{"formula": "baddeleyite-type hafnium dioxide", "case": "tungsten-on-hafnium substitution (WHf), defect charge +2, conc. 1E20 cm-3, w/o free-carrier scattering, directional avg.", "xc": "r2SCAN + T-matrix and Boltzmann transport", "remark": "this method missed its lab check on dopants that give free carriers; the defect's scattering is probably a little low; the change in the bonds probably reaches beyond the atoms calculated; the host's anharmonic force constants fit less well than usual", "relative lowering of the 300 K lattice thermal conductivity [%]": 7.8, "thermal resistivity increment ΔW (300 K) [m K/kW]": 6.5}
{"formula": "ClF3 on the 0.25 ML fcc-O (2×2) precovered Ir(111) surface", "case": "molecular adsorption, coverage 0.98 nm⁻²", "xc": "r2SCAN+rVV10", "remark": "not checked against measurements; partly dissociated, with a bond stretched by over 18%; at best metastable, as a reacted form is lower in r2SCAN+rVV10", "binding energy to the surface (negative if bound) [eV]": -0.95}
{"formula": "C96H54 model of a-C:H at 36 at% H", "case": "one triplet O2 molecule, energetically preferred site in one glass model, centered 2.63 Å from the nearest atom of the unperturbed network, closest approach O–H at 2.55 Å, guest at rest", "xc": "r2SCAN+rVV10", "remark": "the glass is a bond-switching model; the search can miss sites where the gas takes an electron or reacts; another electronic state may be lower", "total Bader charge of the molecule [e]": -0.06, "molecular spin population as a fraction of that of the isolated molecule": 0.98, "bond length r of the molecule [Å]": 1.231, "largest single-atom displacement of the glass network [Å]": 0.04, "distortion energy of the glass matrix [eV]": 0.00}
{"formula": "alpha-aluminium oxide", "case": "lithium in an interstitial position (Li_i), lowest-energy structure on the migration pathway", "xc": "GGA-PBEsol", "remark": "a rival form or path lies close; not checked against measurements", "V_rel (q = +1, EF = VBM) [Å3]": 4.1, "relaxation volume (charge state +1, electron reservoir at the CBM) [Å3]": 12.3}
{"formula": "Ge-substituted ZrO2 (monoclinic, P21/c) with a Ge cation fraction of 25%", "case": "cell and ions relaxed to zero stress, single Zr24Ge8O64 SQS cell", "xc": "r2SCAN+rVV10", "remark": "the monoclinic phase is strongly distorted", "orientationally averaged static dielectric constant, clamped cell": 22.7, "lowest principal clamped static permittivity ε^S": 16.4, "intermediate principal value of the clamped static dielectric tensor": 22.9, "maximum principal static dielectric constant, strain-clamped": 28.7}
{"formula": "C on Si's site near the interface of SiO2 on 4H-SiC(1-100)", "case": "1.1 Å into the 4H-SiC from interface 1, at a site bonded to 3 C + 1 O", "xc": "HSE", "remark": "one site in one model; includes a wider rearrangement of the stack; its rebonding leaves an atom further out short of a bond; this method missed its lab check; includes rebonding", "mass-weighted atomic displacement on charge capture or emission, ΔQ (+2/0) [amu^½ Å]": 11.6}
{"formula": "isolated neutral Ni–Ba atom pair", "case": "Ba → Ni (at rest), vs. E_lab, classical scattering on the repulsive part of V(r), lowest state found", "xc": "scalar-relativistic r2SCAN", "remark": "not checked against measurements", "nuclear stopping cross-section Sn(E) at E = 334 eV [eV Å²]": 583, "nuclear stopping cross-section Sn(E) at E = 1002 eV [eV Å²]": 1150, "nuclear stopping cross-section Sn(E) at E = 3340 eV [eV Å²]": 2190, "nuclear stopping cross-section Sn(E) at E = 10019 eV [eV Å²]": 3490}
{"formula": "aqueous SiH(SiH3)2-F", "case": "before any attack on the bond shown by the dash", "xc": "B3LYP-D4/C-PCM", "internuclear distance of the scissile Si–F bond to the leaving group [Å]": 1.648}
{"formula": "gaseous Ti(SiH2I)I3", "xc": "ωB97X-D3(BJ)", "permanent electric dipole moment (μ) [D]": 1.37}
{"formula": "a bilayer of WSSe (Se-W-S from the bottom) on MoSSe (S-Mo-Se from the bottom) midway between AbA BaB and AbA CbC stacking", "case": "sites lettered from the bottom, anions in capitals, strained to a common lattice", "xc": "HSE06-D3(BJ) on r2SCAN+rVV10 geometries", "remark": "not checked against measurements; sensitive to the layer spacing, which this method didn't relax", "energy measured from that of the AbA BaB registry [meV per unit cell]": 42.75}
{"formula": "θ-CuAl2(001) slab with Al termination and a CH3O adsorbate layer", "case": "surface cell area 1.46 nm²", "xc": "rev-vdW-DF2", "remark": "not checked against measurements", "coverage-dependent average formation energy per adsorbate, θ = 0.7 nm⁻², relative to CH4, H2O and H2 in the gas phase [eV]": -0.45, "coverage-dependent average formation energy per adsorbate, θ = 2.7 nm⁻², relative to CH4, H2O and H2 in the gas phase [eV]": -0.36}
{"formula": "Al(CH3)Br(ads) → Al(CH3)(ads) + Br(ads) on Al-terminated Al3Ti(110)", "xc": "harmonic transition-state theory on optB88-vdW//rev-vdW-DF2", "remark": "the same calculation in rev-vdW-DF2 missed its lab check on barriers", "log₁₀ of the forward rate constant kf (s⁻¹) at 200 °C": 11.0, "log₁₀ of the forward rate constant kf (s⁻¹) at 300 °C": 11.2, "log₁₀ of the forward rate constant kf (s⁻¹) at 400 °C": 11.4, "log10 of the reverse rate constant in s⁻¹ at 300 °C, per site at unit coverages": 12.4}